Calculated properties

Within rev-vdW-DF2, adsorbed N₂ on Ru(10-15) with preadsorbed NH at 8.9 per nm² (periodic surface cell of 1.35 square nanometres) is found to have a minimum adsorbate–surface N–Ru distance of 1.97 Å and a r(N–N) within the adsorbate of 1.13 Å.
A Hf–vacancy defect pair (Hf_In–Vac_O) in bixbyite diindium trioxide (Ia-3, #206) (In site type: 6 × O at mean 2.19 Å, spin polarization 1 μB at q = +2 and 0 μB at q = +1) was studied in DD-r2SCAN (remark: the pair isn't bound at some charges), where its mass-weighted structural difference ΔQ = (Σ mi ΔR_i²)^½ between charge states +2 and +1 equals 3.69 amu^½ Å and its maximum atomic displacement between charge states +2 and +1 equals 0.23 Å.
Within DFT (r2SCAN), an O atom (bonded to 2 Ga and 1 Zn; 3.38 Å from the defect) at interstitial H (charge -1; as H on metal; nearest metals Ga at 1.5 Å, Ga at 3.3 Å, Zn at 3.3 Å, Ga at 3.3 Å and Ga at 3.4 Å) in amorphous ternary oxide containing gallium and zinc in a mole ratio of 2 to 1 (remark: such values missed their lab check; a learned potential made the glass; usually not the lowest form at this charge; includes a lasting rearrangement of the glass) is found to have a ¹⁷O QCC (C_Q) of 5.63 MHz and a quadrupolar asymmetry of 0.42.
Mg on Al's site next to interstitial H in α-Al2O3 (R-3c) (net spin 2 μB at charge +2 and 1 μB at charge +1) was studied in DD-r2SCAN (remark: it has rearranged away from the named sites; one charge is never the lowest (negative U); such barriers missed their lab check, and real ones can be far lower), where its classical hole trapping barrier from configuration-coordinate potential energy curves, defect charge +1 before capture equals 0.00 eV and its non-radiative hole-capture barrier by Marcus theory, starting from charge state +1 equals 0.00 eV.
A Tc dopant on a Ti site in rutile titanium(IV) oxide (P4₂/mnm, #136) (defect charge of +3) was studied in DFT (r2SCAN), where its q_Bader(Ti) for one atom 3.6 Å from the defect center equals 2.33 e and its average Bader charge of 3 O atoms 4.6 Å from the defect center equals -1.14 e.
Al-O bond breaking by H₃PO₄(aq) in Al₂O₃ modeled as an Al(OH)F(H₂O)-OAl(OH)₂(H₂O) cluster (with 3 extra explicit water molecules and 1 M etchant, route where the new group first attaches to the metal) was studied in r2SCAN-D4/SMD//B3LYP-D4 (remark: this method missed its lab check; the change with temperature is unreliable; the metal has fewer neighbors than in many solids, so may react far more easily than its film; the metal may hold too few waters; ωB97M-V's barriers on metals are below measured ones; forms with a further bridge, which can be much lower, were left out), where its log10(k_Eyring/s⁻¹) per bond at 80 °C with 1 mol/L etchant equals 4.3 and its log10(k_Eyring/s⁻¹) per bond at 160 °C with 1 mol/L etchant equals 5.8.
A Cd dopant on a Si site in 4H-carborundum (4H structure, defect on Si_h with net charge +1 and 3 unpaired electrons, carrier scattering not included, 1e20 defects per cm³) was studied in HSE06 (partly with r2SCAN force constants) + T-matrix and Boltzmann transport (remark: the same calculation in r2SCAN missed its lab check on dopants that give free carriers; leaves out scattering by the defect's spin or reorientation; from a small supercell, whose images affect the defect strongly), where its average defect scattering rate of 2 THz phonons from mass contrast alone equals 0.82 ns⁻¹, its average defect scattering rate of 3 THz phonons from mass contrast alone equals 6.2 ns⁻¹, its average defect scattering rate of 4 THz phonons from mass contrast alone equals 40 ns⁻¹, its average defect scattering rate of 6 THz phonons from mass contrast alone equals 350 ns⁻¹, its average defect scattering rate of 8 THz phonons from mass contrast alone equals 82 ns⁻¹ and its average defect scattering rate of 12 THz phonons from mass contrast alone equals 65 ns⁻¹.
An O atom (bonded to 3 In and 1 Zn; 3.95 Å from the defect) at interstitial H (charge +1; as a hydroxyl; nearest metals Zn at 2.4 Å, Zn at 2.5 Å, Zn at 2.7 Å, Zn at 2.8 Å and Ga at 3.1 Å) in amorphous mixed oxide of indium, gallium and zinc in the atomic proportions 3:1:2 was studied in DFT (r2SCAN) (remark: such values missed their lab check; a learned potential made the glass), where its ¹⁷O QCC (C_Q) equals -1.85 MHz and its quadrupolar asymmetry equals 0.28.
Within DFT-PBEsol, rutile-structured TiO₂ with 2 lanthanum substituted for titanium and 1 missing oxygen atom per 16 formula units (stress-free P1 cell, most stable atomic arrangement found, axes from the ideal rutile unit cell (a ≤ b)) (remark: the same calculation in r2SCAN+rVV10 missed its lab check; the rutile cell is partly reconstructed; the rutile cell can't hold a distortion that may lower it; the cell is polar, so this may be a frozen ferroelectric's response; undoped rutile TiO2 comes out much too soft) is found to have a frequency of the soft mode polarized along a of 28 1/cm, a frequency of the b-polarised soft phonon of 28 1/cm, a soft TO mode frequency for E ∥ c of 28 1/cm, a soft-mode share of the a-axis lattice permittivity of 0.23, a soft-mode fraction of the ionic dielectric constant along b of 0.33 and a relative contribution of the soft mode to the lattice dielectric constant along c of 0.64.
Within DFT (r2SCAN), P bound to the Ta vacancy in tantalum heminitride (P-31m, #162) (P in a Ta vacancy surrounded by 5 Ta and 1 N, N host atoms displaced from ideal sites, vacancy creation included, P supplied by PH₃ decomposition to H₂, removed Ta to pure Ta) (remark: not checked against measurements) is found to have an E_sol (no ZPE) of 2.41 eV and a dissolution energy including zero-point vibrational energy of 2.24 eV.
the (211) scandium(III) nitride surface (Fm-3m, #225) (15.6 Å slab cut with a step profile, in-plane cell lengths 6.36 and 7.79 Å, Sc lying 0.92 Å inward of the outermost atom) was studied in DFT (r2SCAN) (remark: may depend on the slab's thickness), where its Bader effective charge Q equals 1.75 e and its closest Sc-N contact equals 1.988 Å.
Within DFT-PBEsol, rock salt AlN with B on 8.33% of the cation sites and Gd on 8.33% of the cation sites (stress-free, one quasi-random Al40B4Gd4N48 cell) (remark: not checked against measurements) is found to have a lattice constant a of 4.172 Å.
Within transition-state theory on r2SCAN+rVV10, the etch step CF3I(g) → CF3 (on 1 In) + I (on 1 As) (CF3I breaking its C-I bond) on bare InAs(110) surface (in-plane supercell area: 1.57 nm2) (remark: not checked against measurements) is found to have a common logarithm of the reaction frequency per free site in s⁻¹ at 25 °C, gas supplied at 1 Torr of -4.4, a common logarithm of the reaction frequency per free site in s⁻¹ at 250 °C, gas supplied at 1 Torr of -1.8, a common logarithm of the reaction frequency per free site in s⁻¹ at 600 °C, gas supplied at 1 Torr of -0.2, a log10 of the rate coefficient in s⁻¹ for crossing the activation barrier from the adsorbed state, 25 °C of -2.9, a log10 of the rate coefficient in s⁻¹ for crossing the activation barrier from the adsorbed state, 250 °C of 3.8 and a log10 of the rate coefficient in s⁻¹ for crossing the activation barrier from the adsorbed state, 600 °C of 7.3.
Within DFT (LDA), single layer PbGeS₂ of SnS type (upper: Ge and S, lower: Pb and S) (energy-minimized from a polar starting model) (remark: not checked against measurements) is found to have an effective charge per metal atom averaged over the polar displacement of 4.5 e.
Within hybrid DFT (HSE06), a Cu–vacancy defect pair (Cu_Zn–Vac_Zn) in B4 zinc monoxide (spin-polarized, total moment 4 μB at charge state +1 and 3 μB at charge state 0) (remark: the spin is unsure) is found to have a (0/1+) level relative to the valence band maximum of 0.39 eV and a (0/1+) level's depth below the conduction band minimum of 2.15 eV.
A Na–Na defect pair (Na_Sr–Na_Sr) in tetragonal strontium titanium trioxide (charge -1, spin 1/2, about C1 symmetry, nucleus: O with 2 Ti at 1.90 to 1.98 Å and 2 Sr at 2.69 to 2.73 Å, 2.72 Å from the atom with the most spin, mean of 2 alike) was studied in PBEsol on HSE06 geometries (remark: this charge is never the stable one; some of the distortion may be the host's own), where its ¹⁷O isotropic hyperfine coupling constant equals -4.12 MHz, its axial component of the ¹⁷O hyperfine tensor, (A∥ − A_iso)/2 equals -10.3 MHz and its integrated spin magnetization in the atom's Voronoi volume equals 0.066 electrons.
Within optB86b-vdW on r2SCAN geometries, Rh migration by the vacancy mechanism in TiSi2 (Fddd) (starting from Rh on Si's site and a vacancy of Si, whose lowest pair has Rh moved to Ti's site, axes a < b < c) (remark: not checked against measurements; activation energies built on it missed their lab check) is found to have an activation energy for migration in three dimensions of 1.35 eV and a peak energy of the highest impurity–vacancy exchange step, measured from the most strongly bound impurity–vacancy pair of 1.41 eV.
Within HSE06-D3(BJ)//r2SCAN+rVV10 with a CCSD(T) cluster correction, the etch step (*CH2)SiF3 + HF(g) + NH3(g) → *CH3 + NH3(g) + SiF4(g) (HF breaking the last Si-C back bond, with NH3 as the proton's relay) on single-silanol-terminated (101) surface of α-cristobalite SiO₂ with a hydroxyl density of 4.9 nm⁻² (lateral cell size: 1.63 nm²) (remark: not checked against measurements) is found to have an energy of the separated products relative to the separated reactants of -1.05 eV, a reaction energy before product desorption (relative to isolated reactants) of -1.69 eV and an E_des (both gaseous products together) of 0.64 eV.
Within G0W0@ωB97X-D3(BJ)//ωB97X-D3(BJ), gaseous MnCp(CO)2(NCMe) (name: (acetonitrile)dicarbonyl(cyclopentadienyl)manganese) (remark: not checked against measurements) is found to have an IE of occupied level 19, numbered from the top with degenerate levels merged of 17.8 eV, an IE of occupied level 20, numbered from the top with degenerate levels merged of 18.0 eV, an IE of occupied level 21, numbered from the top with degenerate levels merged of 22.3 eV, an IE of occupied level 22, numbered from the top with degenerate levels merged of 25.4 eV, an IE of occupied level 23, numbered from the top with degenerate levels merged of 26.7 eV and an IE of occupied level 24, numbered from the top with degenerate levels merged of 29.3 eV.
boron nitride (P6₃/mmc, #194) (layered hexagonal structure, uniaxial tension along [2-1-10], other stresses relaxed) was studied in r2SCAN+rVV10, where its separation of the boron–nitrogen neighbours most extended by the load at 0% applied tensile strain equals 1.443 Å, its separation of the boron–nitrogen neighbours most extended by the load at 1% applied tensile strain equals 1.451 Å, its separation of the boron–nitrogen neighbours most extended by the load at 2.5% applied tensile strain equals 1.464 Å, its separation of the boron–nitrogen neighbours most extended by the load at 5% applied tensile strain equals 1.487 Å, its separation of the boron–nitrogen neighbours most extended by the load at 7.5% applied tensile strain equals 1.511 Å and its separation of the boron–nitrogen neighbours most extended by the load at 10% applied tensile strain equals 1.537 Å.
the reaction Ir(hfac)* + O* → Ir(CF₃C(O)CC(CF₃)O)* + OH* on Ir(100) (hfac: hexafluoroacetylacetonate) was studied in RPBE//rev-vdW-DF2, where its Ea relative to separately adsorbed reactants equals 0.87 eV.
Within HSE06 on r2SCAN geometries, an O atom (bonded to 2 In and 1 Ga; 2.71 Å from the defect) at an O vacancy holding one H (charge -1; as H on metal; the missing O was bonded to 3 In and 1 Zn; nearest metals In at 2.0 Å, Zn at 2.2 Å, In at 2.3 Å, In at 2.3 Å and Ga at 3.0 Å) in amorphous In-Ga-Zn oxide (In:Ga:Zn = 3:1:1) (remark: such values missed their lab check; a learned potential made the glass; it may ionize in a larger cell; metals trap two of the electrons, and in HSE06 such forms are almost never as stable as charge +1; includes a lasting rearrangement of the glass) is found to have a ¹⁷O QCC (C_Q) of 4.91 MHz.
Br bound to the Hf vacancy in hafnium(III) nitride (Fm-3m, #225) was studied in RPBE on rescaled r2SCAN geometries (remark: not checked against measurements; the small cell strains the interstitial, raising its energy), where its log₁₀(N_vac/N_host) for a trapped Br fraction of 0.5 at T = 100 °C equals -63.6, its log₁₀(N_vac/N_host) for a trapped Br fraction of 0.5 at T = 400 °C equals -35.5 and its log₁₀(N_vac/N_host) for a trapped Br fraction of 0.5 at T = 800 °C equals -22.4.
The reaction Sc* + 3 F* + 2 CF3COOH(g) → Sc vacancy + ScF(CF3COO)2(g) + 2 HF(g) at a top Sc atom (originally bonded to 5 F) on ScF₃(100) at its fivefold site (in-plane supercell area: 1.62 nm2) was studied in RPBE//r2SCAN+rVV10 (remark: r2SCAN+rVV10 missed its lab check on which materials etch; includes a rearrangement of the surface; the vacancy's form may be peculiar to r2SCAN+rVV10), where its overall reaction energy, normalised to the number of atoms removed equals 4.53 eV.